Calculated properties

monoclinic Cs3CrF6 (C2/m); r²SCAN+U; electron mass (at 15° from the normal to the ab plane) 5.4 m_e; electron mass (across that direction) 5.9 m_e
orthorhombic Y2Cu3Zn4 (Fmmm); r²SCAN; nearest neighbours (Cu–Cu) 2.53 Å; nearest neighbours (Cu–Zn) 2.58 Å; nearest neighbours (Y–Zn) 2.97 Å
monoclinic Rb2US2Cl4 (C2/m); r²SCAN+rVV10; mean Bader basin volume (Rb) 27.7 Å³; mean Bader basin volume (U) 17.0 Å³; mean Bader basin volume (S) 32.2 Å³; mean Bader basin volume (Cl) 30.4 Å³
tetragonal HfPt5Al (P4/mmm); r²SCAN; bulk modulus 216 GPa
cubic Li2AgSn (F-43m); r²SCAN; mean Bader charge (Li) 0.86 e; mean Bader charge (Ag) -0.89 e; mean Bader charge (Sn) -0.83 e
orthorhombic LaCe2PbSn6 (Cmmm); r²SCAN; states at Fermi level with spin-orbit coupling 0.53 per eV per atom
tetragonal CuCoCrO4 (P4122); r²SCAN+U; field gradient Vzz (Cu) -1.73 ×10²¹ V/m²; field gradient's asymmetry (Cu) 0.57; quadrupole coupling size (Cu) 9.22 MHz; highest NQR line (Cu) 4.85 MHz; field gradient Vzz (Co) 0.52 ×10²¹ V/m²; field gradient's asymmetry (Co) 0.90
hexagonal Ba3MgTiWO9 (P63mc); r²SCAN; nearest neighbours (Ti–O) 1.83 Å; nearest neighbours (W–O) 1.88 Å; nearest neighbours (Mg–O) 2.07 Å; nearest neighbours (Ba–O) 2.85 Å